Formula  Symmetry  Case  Theory  Remark  Result
Ge(110), with one H on each top Ge atom, after adsorbing 0.7 HCl per nm²  -  1.36 nm² cell  r²SCAN+rVV10  a rebuilt layer, which a real surface needn't reach; this method missed its lab check on level shifts  VBM of the upper half of the slab vs. vacuum -4.71 eV; CBM of the slab's upper half vs. vacuum -3.67 eV
amorphous In-Ga-Zn-O (In:Ga:Zn = 2:1:2)  -  O atom (bonded to 1 In, 1 Ga and 1 Zn; 3.22 Å from the defect) at an O vacancy (charge +2; the missing O was bonded to 1 In and 3 Zn; nearest metals Zn at 1.9 Å, Zn at 2.4 Å, Zn at 2.4 Å, In at 2.6 Å and Zn at 3.1 Å)  LAK on r²SCAN geometries  such values missed their lab check; a learned potential made the glass  ¹⁷O quadrupolar coupling constant C_Q 4.39 MHz
tetragonal Zn2SnO4 (zinc orthostannate)  P4_122, no. 91  As substitutional on O (As_O), on the 8d site with 3 Zn + 1 Sn neighbours at a mean 2.04 Å, in the growth that favours it most, with chemical potentials relative to the elements of 0 eV for As and -2.62 eV for O  r²SCAN with HSE06 band edges  an unsure finite-size correction; not checked against measurements  E_form at the VBM (q = +6) -5.21 eV; E_form at the VBM (q = +4) -3.96 eV; E_form at the VBM (q = +3) -2.79 eV; formation energy for EF in the middle of the band gap 2.12 eV
uncovered (111) face of palladium  -  Hf atom (bonded to 3 N and 5 C) of intact adsorbed HfCp(NMe2)3, coverage 0.95 per nm²  r²SCAN+rVV10  -  smallest bonded Hf–N distance 2.15 Å; d_max(Hf–N) 2.17 Å; smallest bonded Hf–C distance 2.58 Å; d_max(Hf–C) 2.63 Å; z coordinate relative to the highest non-hydrogen atom of the slab without adsorbate 2.8 Å
N interstitial near the SiO2/Si3N4 interface  -  5.6 Å into the amorphous SiO2 from interface 1, bonded to 1 O + 1 Si at charge 0, bonded to 1 O + 2 Si at charge -1  HSE06  one site in one model; shallow levels aren't counted  stable defect charge at EF − EV = 0, with EV that of a-Si3N4 0.00 e; q(EF = E_CBM), a-Si3N4 -1 e
surface reaction HCHO_ads → CH2_ads + O_ads on single-crystal Ir(100)  -  -  r²SCAN+rVV10//rev-vdW-DF2  not checked against measurements  ΔrE for separately adsorbed species -0.18 eV
aqueous cleavage of the Sn-O bond of Sn(CH3)(OH)2-OSn(OH)2CH3 (a cluster model of a tin-oxo resist) by HF with H3O⁺  -  3 further explicit waters, etchant at 1 mol/L, its parts already together, a path on which the metal first binds the new group  PBE0-D3(BJ)/SMD//B3LYP-D4  this method missed its lab check; includes the metal's uptake of water; the metal may hold too few waters; forms with a further bridge, which can be much lower, were left out  ΔG of the intermediate vs. separated reactants (bond intact, new ligand other than H2O on the metal, 25 °C) -79.8 kJ mol⁻¹; free energy of the second transition state (Sn–O bond breaking and hydrogen transfer) with respect to the isolated reactants at 25 °C -43.3 kJ mol⁻¹; free energy of the product complex with respect to the isolated reactants at 25 °C -66.6 kJ mol⁻¹
oxygen vacancy in 3:1:2 amorphous In-Sn-Zn oxide (In:Sn:Zn cation ratio)  -  22 sampled sites that can trap electrons, Fermi level at the conduction band minimum  r²SCAN  a learned potential made the glass; not checked against measurements  fraction of sites for which q = +2 is the stable charge state 100 %
F on O's site in amorphous Ga-Zn oxide (Ga:Zn = 2:1)  -  mean over sites  r²SCAN  a learned potential made the glass; not checked against measurements; a lower hop is often missed; one hop doesn't show how mobile it is  lowest Em for one F hop, q = +1 1.53 eV
amorphous In-Zn-O with In:Zn = 5:1  -  In atom (bonded to 5 O and 1 H; to 5 O without the defect; 2.00 Å from the defect) at an O vacancy holding two H (charge 0; as two H on metals; the missing O was bonded to 3 In; nearest metals In at 2.0 Å, In at 2.3 Å, In at 2.5 Å, Zn at 2.9 Å and In at 3.4 Å)  HSE06 on r²SCAN geometries  such values missed their lab check, which had only other elements; a learned potential made the glass; the sign means little, as η is near 1  C_Q(¹¹⁵In) 44 MHz
Ru72W18N10 with an amorphous structure  -  melt-quenched  LDA on PBEsol geometries  a learned potential made the glass  total DOS per atom at the Fermi energy 0.85 states/(eV atom)
an As vacancy near the interface of Al2O3 on Ga-terminated GaAs(001)  -  4.7 Å into the GaAs from interface 1, the upper cation-terminated (001) face of GaAs against Al2O3, at a site bonded to 4 Ga  HISS  one site in one model; a metastable level in HSE06; the same calculation in HSE06 missed its lab check  energy of the +2/+1 transition level relative to the valence-band edge of GaAs 0.05 eV; energy of the +1/0 transition level relative to the valence-band edge of GaAs 0.97 eV; energy of the 0/-1 transition level relative to the valence-band edge of GaAs 0.94 eV